First-principles data

1. GaRhO3 (R-3): r2SCAN mass density 7.19 g/cc, cohesive energy Ec 4.79 eV per atom